| Formula | Space group | System | Theory | Remark | N↑ − N↓ summed over all H atoms [electrons] | N↑ − N↓ summed over all Hf atoms [electrons] | N↑ − N↓ summed over all O atoms [electrons] | N↑ − N↓ summed over all Sr atoms [electrons] |
|---|---|---|---|---|---|---|---|---|
| monoclinic HfO2 | P21/c | Sr–H complex (Sr_Hf–H_i), 0 charge state, S = 1/2, symmetry close to C1 | HSE06 | this charge is never the stable one | 0.00 | -0.03 | 1.01 | 0.02 |